ωB97M-V//ωB97X-D3(BJ) run on gaseous YI3, name: yttrium triiodide finished: Y(4d) character of the attached electron's orbital at the anion's equilibrium geometry = 52 %, Y(5s) character of the attached electron's orbital at the anion's equilibrium geometry = 32 %, residual weight of the relaxed anion's extra-electron orbital after projecting out the occupied free-atom shells = 15 %, root-mean-square radius of the excess electron's orbital at the optimized anion geometry = 2.0 angstrom